First-principles data

Hf2TaMoGe2 (Pmc21, no. 26); r²SCAN; mean Ta–neighbor distance (6 nearest neighbors): 2.684 Å
LuScTa2O8 (P2); r²SCAN; mean Ta–neighbor distance (6 nearest neighbors): 2.009 Å